Simulation summary

* slab model of the tetragonal ZrO₂ (110) surface (P42/nmc, free-standing, 7 cation layers), indices based on a 3.6 × 3.6 × 5.2 Å unit cell, bare surfaces: LDA on r²SCAN+rVV10 geometries (remark: not checked against measurements; it may have no barrier to the lower form; only metastable) surface formation energy (mean of both faces) 2.11 J m⁻², energy measured from that of the bulk P21/c monoclinic structure 552.8 meV per cation, absolute difference in E_vac between the top and bottom surfaces 0.01 eV